Calculated properties

crystal  symmetry  theory  imaginary part of the dielectric constant due to interband transitions at 0.5 eV  imaginary part of the dielectric constant due to interband transitions at 0.75 eV  imaginary part of the dielectric constant due to interband transitions at 1 eV  imaginary part of the dielectric constant due to interband transitions at 1.25 eV  imaginary part of the dielectric constant due to interband transitions at 1.5 eV  imaginary part of the dielectric constant due to interband transitions at 2 eV
ZnAuSrGe₂  I4̄m2, tetragonal  DFT-r2SCAN  15  18  15  15  18  15